{"compound": "gas-phase ion-pair formation e⁻ + MoCpMe(CO)3 → MoMe(CO)3⁺ + Cp⁻ + e⁻", "method": "ωB97M-V//ωB97X-D3(BJ)", "remark": "not checked against measurements", "0 K thermochemical threshold energy [eV]": 9.57}
{"compound": "InP", "space_group": "F4̄3m", "system": "intrinsic SF on (111), stretched by 3% perpendicular to the plane, with the work term for that constant stress included", "method": "PBEsol on r2SCAN geometries", "remark": "not checked against measurements", "fault energy per unit area [mJ/m²]": 15.8}
{"compound": "amorphous SiO₂ with a methylated surface, used as a model of SiOCH, having 2.8 Si-CH₃ and 1.4 OH per square nanometer", "system": "dicarbonyl(cyclopentadienyl)(ethyl)ruthenium adsorbed, slab cell with a surface area of 1.45 nm²", "method": "ωB97M-V//r2SCAN+rVV10", "remark": "not checked against measurements; one patch of a glass that a learned potential made; the slab may have a lower form", "E_ads of the molecule (negative = bound) [eV]": -0.78}
{"compound": "gaseous MoOS2", "system": "name: oxodisulfidomolybdenum", "method": "ωB97M-V//ωB97X-D3(BJ)", "remark": "not checked against measurements; unsure, as CCSD(T) disagrees; spin-contaminated", "ionization energy (adiabatic, cation rearranged) [eV]": 8.13}
{"compound": "elementary step SiH₃* → SiH₂* + H* on the Ni-terminated (100) surface of δ-Ni₂Si (axes b < a < c)", "method": "harmonic transition-state theory on optB88-vdW//rev-vdW-DF2", "remark": "the same calculation in rev-vdW-DF2 missed its lab check on barriers", "log10 k_fwd (s⁻¹) at 200 °C": 9.6, "log10 k_fwd (s⁻¹) at 300 °C": 10.3, "log10 k_fwd (s⁻¹) at 400 °C": 10.8, "log10 of the reverse rate constant in s⁻¹ at 300 °C, per site at unit coverages": 12.9}
{"compound": "an intermediate of the gas-phase ligand exchange Al(N(CH3)2)3 + AlH3 → AlH(N(CH3)2)2 + AlH2(N(CH3)2)", "system": "singlet, with both the old and the new bonds", "method": "ωB97X-D3(BJ)", "entropy with respect to the infinitely separated reactants (298 K, 1 bar) [J/(mol K)]": -147.4, "Al···Al separation in the additional bonding interaction between the two reactants [angstrom]": 2.67, "Mayer bond index of the additional Al–Al bond between the reactant fragments": 0.22, "Hirshfeld group charge Q of the atoms originating from the first reactant [e]": 0.07}
{"compound": "Mo", "space_group": "Im3̄m", "system": "cleavage fracture on (310) planes, interlayer spacing 1.00 Å at the cleavage plane", "method": "DFT (r2SCAN)", "remark": "r2SCAN probably overstates the clean faces' magnetism", "cohesive stress at a rigid separation of 1.4 Å [GPa]": 27.2, "cohesive stress at a rigid separation of 1.9 Å [GPa]": 17.7, "cohesive stress at a rigid separation of 2.6 Å [GPa]": 8.88, "cohesive stress at a rigid separation of 3.6 Å [GPa]": 3.10}
{"compound": "F⁺ fragment ion production via e⁻ + WF₃(NH₂) → WF₂(NH₂) + F⁺ + 2e⁻ in the gas phase", "method": "PBE0-D3(BJ)//ωB97X-D3(BJ)", "remark": "not checked against measurements; a ground state's spin is unsure", "0 K thermochemical threshold energy [eV]": 22.49}